{"compound": "Hf3Pd12Cu", "space_group": "P4/mmm", "method": "r²SCAN", "intraband plasma frequency [eV]": 3.44, "root-mean-square Fermi velocity [×10⁵ m/s]": 4.14, "product of electrical resistivity ρ and carrier mean free path λ [×10⁻¹⁶ Ω m²]": 20.9, "lowest plasma frequency ωp [eV]": 2.31, "maximum plasma frequency [eV]": 3.89, "product of resistivity and electron mean free path along the most favourable axis [×10⁻¹⁶ Ω m²]": 17.3}
{"compound": "IrMg3Zn8", "space_group": "R3m, No. 160", "method": "r²SCAN", "intraband plasma frequency [eV]": 3.62, "root-mean-square Fermi velocity [×10⁵ m/s]": 5.95, "product of electrical resistivity ρ and carrier mean free path λ [×10⁻¹⁶ Ω m²]": 24.4, "lowest plasma frequency ωp [eV]": 3.55, "maximum plasma frequency [eV]": 3.75, "product of resistivity and electron mean free path along the most favourable axis [×10⁻¹⁶ Ω m²]": 20.7}